- NbTaAg6S8 (P-4m2): PET-MAD-S 1.6 (machine-learned potential) incompressibility 22 GPa
- AgCuMo5Ti (Pmm2): PET-MAD-S 1.6 (machine-learned potential) incompressibility 193 GPa
- Sc2Ag2CdMgTe6 (P1): PET-OMat-S (machine-learned potential) incompressibility 36 GPa
- PdNb2S4TeSe (Cm): rVV10 incompressibility 40 GPa
- MoZr3Si2 (Cmmm): GGA-PBEsol incompressibility 150 GPa
- Sc4YAl3N8 (R3m): PET-MAD-S 1.6 (machine-learned potential) incompressibility 210 GPa
- MnCa2O3 (P-3m1): HSE incompressibility 128 GPa
- MoHfSi (P-62m): PET-OMAD-S (machine-learned potential) incompressibility 179 GPa
- CaRbCO3F (P-6m2): vdW-DF3-opt2 incompressibility 57 GPa
- AgPdY2 (P4/mmm): GGA-PBEsol incompressibility 86 GPa
- CuMoTi2 (P4/mmm): PET-OMat-S (machine-learned potential) incompressibility 139 GPa
- AuCuTi (I4mm): MACE-MPA-0 (machine-learned potential) incompressibility 149 GPa
- Mo4Nb3Ta (Pmm2): GGA-PBEsol incompressibility 227 GPa
- LiVOsPb (F-43m): GGA-PBEsol incompressibility 162 GPa
- MnNi5 (P4/mmm): GGA-PBEsol (remark: not the ground state) incompressibility 201 GPa
- Hg6S2TeSe3 (P1): PET-MAD-S 1.6 (machine-learned potential) incompressibility 47 GPa